Simulation summary

When TiTa2Mo5 in I4/mmm is calculated with r2SCAN meta-GGA, the E_form is -0.14 eV/atom.